1. Pb2Pt(100) surface (space group #140), film 7.0 angstroms in thickness: HISS+SOC (remark: doubtful: it includes the strain energy of another functional's geometry) surface energy per unit area 0.22 J/m²
2. CuLaO2 (space group #194), Co replacing Cu, substituted fraction x = 1/8: PBEsol ΔE_sub 0.80 eV
3. Nb2Rh3Zn(110) surface (space group #123), film 4.1 angstroms in thickness: HSE06 (remark: doubtful) D(E) averaged from about 0.2 eV below to about 0.2 eV above E_F 0.461 states/eV per atom
4. AuS3Ta (space group #63): MACE-MPA-0 (machine-learned potential) atomic volume 19.0 Å^3/atom